Calculated properties

Compound  Symmetry  Functional  min. O–1NN distance [Å]  Longest center-to-vertex distance in the O coordination polyhedron [Å]
CsNa2TaSe3O  Cm  HSE06 hybrid DFT  1.788  1.788
fergusonite lutetium niobate  C2/c, monoclinic  HSE06 hybrid DFT  1.842  1.912
MgV2O2F8  C2/m, monoclinic  HSE06+D3  1.544  1.544
Sb7O5F11  C2, monoclinic  GGA-PBEsol  2.044  2.218